Computed values

Zr4AuGaN2 (P-6m2); hybrid DFT (HSE06); computed Eg: 0.00 eV
FePtCoNi5 (P4/mmm, no. 123); r2SCAN+rVV10; computed Eg: 0.00 eV
MgHgPb2As3P (P1, no. 1); r2SCAN+rVV10; computed Eg: 0.00 eV
MgGa2SeS2Te (P1, no. 1); hybrid DFT (HSE06); computed Eg: 2.87 eV
Mg2SeTe (R3m), -1.2% biaxial strain in the (0001) plane; GLLB-SC; computed Eg: 3.57 eV
chalcopyrite CdGeP2 (I-42d); DFT (PBEsol); computed Eg: 0.83 eV; vs experimental value: band gap 1.72 eV (chalcopyrite)
CdB2PbO6 (R-3, no. 148); M06-SX; computed Eg: 3.40 eV
VTa2W3 (P4/mmm, no. 123), cell parameters taken from TiTa2W3; AM05; computed Eg: 0.00 eV
Ag2Ga2SeSTe2 (C2, no. 5); hybrid DFT (HSE06); computed Eg: 1.43 eV
AsSBr (P63mc, no. 186); HSE06+D3(BJ); computed Eg: 1.98 eV; vs experimental value: AsSBr (phase not stated): band gap 2.5 eV (thermal gap from conductivity, conductivity versus temperature)
Sr2Sb2O7 (strontium pyroantimonate) (Imma, no. 74); hybrid DFT (HSE06); computed Eg: 3.41 eV; vs experimental value: band gap 4.0 eV (weberite)
Al3PBiSb (P3m1, no. 156); PBE0; computed Eg: 1.12 eV